| compound | space group | method | remark | result |
|---|---|---|---|---|
| Rh4Co | R-3m | DFT-PBEsol | - | C<sub>13</sub> 142.1 GPa; C<sub>33</sub> 531.7 GPa; C<sub>44</sub> 140.2 GPa; highest spin moment of any atom 1.721 μ_B; Voigt-Reuss-Hill Poisson ratio ν<sub>VRH</sub> 0.257; longitudinal sound velocity v<sub>l</sub> (polycrystalline) 6.400 km/s |
| ordered Sr<sub>0.5</sub>Ca<sub>0.5</sub>Ag | P4/mmm | DFT-PBEsol | - | C<sub>13</sub> 27.86 GPa; C<sub>33</sub> 60.82 GPa; C<sub>44</sub> 19.42 GPa; Voigt-Reuss-Hill Poisson ratio ν<sub>VRH</sub> 0.291; longitudinal sound velocity v<sub>l</sub> (polycrystalline) 3.360 km/s; polycrystalline transverse sound velocity 1.823 km/s |
| B2 Fe2 Pt1 | P4/mbm | DFT-PBEsol | - | C<sub>13</sub> 216.7 GPa; C<sub>33</sub> 301.7 GPa; C<sub>44</sub> 147.7 GPa; highest spin moment of any atom 1.893 μ_B; Voigt-Reuss-Hill Poisson ratio ν<sub>VRH</sub> 0.335; longitudinal sound velocity v<sub>l</sub> (polycrystalline) 5.850 km/s |
| Cr1 Rh1 Ti2 | P4/mmm | DFT (LDA) | - | C<sub>13</sub> 136.9 GPa; C<sub>33</sub> 366.6 GPa; C<sub>44</sub> 69.89 GPa; Voigt-Reuss-Hill Poisson ratio ν<sub>VRH</sub> 0.331; longitudinal sound velocity v<sub>l</sub> (polycrystalline) 6.428 km/s; polycrystalline transverse sound velocity 3.234 km/s |
| Nb1 Rh2 Zn1 | I4/mmm | DFT-PBEsol | - | C<sub>13</sub> 206.4 GPa; C<sub>33</sub> 311.0 GPa; C<sub>44</sub> 107.1 GPa; Voigt-Reuss-Hill Poisson ratio ν<sub>VRH</sub> 0.341; longitudinal sound velocity v<sub>l</sub> (polycrystalline) 5.691 km/s; polycrystalline transverse sound velocity 2.797 km/s |
| Hf1 Ni6 Zn1 | P-6m2 | DFT-r2SCAN | - | C<sub>13</sub> 136.3 GPa; C<sub>33</sub> 316.1 GPa; C<sub>44</sub> 55.26 GPa; highest spin moment of any atom 0.201 μ_B; Voigt-Reuss-Hill Poisson ratio ν<sub>VRH</sub> 0.358; longitudinal sound velocity v<sub>l</sub> (polycrystalline) 5.086 km/s |
| PbAl2ZrO6 | P-3m1 | DFT-PBEsol | - | C<sub>13</sub> 141.6 GPa; C<sub>33</sub> 319.2 GPa; C<sub>44</sub> 80.00 GPa; Voigt-Reuss-Hill Poisson ratio ν<sub>VRH</sub> 0.337; longitudinal sound velocity v<sub>l</sub> (polycrystalline) 6.265 km/s; polycrystalline transverse sound velocity 3.105 km/s |
| B2 Mn2 Y1 | I4/mmm | DFT-PBEsol | - | C<sub>13</sub> 54.44 GPa; C<sub>33</sub> 163.1 GPa; C<sub>44</sub> 141.4 GPa; highest spin moment of any atom 0.840 μ_B; Voigt-Reuss-Hill Poisson ratio ν<sub>VRH</sub> 0.200 |
| Mn1 Sb2 Sc3 Zr3 | P-62m | DFT-PBEsol | doubtful: it relaxed to a cell whose proportions differ from the given one's by over 8% | C<sub>13</sub> 63.99 GPa; C<sub>33</sub> 96.25 GPa; C<sub>44</sub> 58.49 GPa; highest spin moment of any atom 0.764 μ_B; Voigt-Reuss-Hill Poisson ratio ν<sub>VRH</sub> 0.319 |
| Mg1 Se4 Si1 Tl2 | I-42m | DFT-PBEsol | - | C<sub>13</sub> 18.72 GPa; C<sub>33</sub> 80.08 GPa; C<sub>44</sub> 10.72 GPa; Voigt-Reuss-Hill Poisson ratio ν<sub>VRH</sub> 0.317; longitudinal sound velocity v<sub>l</sub> (polycrystalline) 2.783 km/s; polycrystalline transverse sound velocity 1.440 km/s |
| I1 La1 Tl1 | P-3m1 | rVV10 | - | C<sub>13</sub> 17.37 GPa; C<sub>33</sub> 28.81 GPa; C<sub>44</sub> 12.71 GPa; Voigt-Reuss-Hill Poisson ratio ν<sub>VRH</sub> 0.289 |
| Br6 Ge1 Sb1 Tl1 | P312 | DFT-PBEsol | - | C<sub>13</sub> 12.43 GPa; C<sub>33</sub> 14.19 GPa; C<sub>44</sub> 7.10 GPa; Voigt-Reuss-Hill Poisson ratio ν<sub>VRH</sub> 0.355; longitudinal sound velocity v<sub>l</sub> (polycrystalline) 2.192 km/s; polycrystalline transverse sound velocity 1.038 km/s |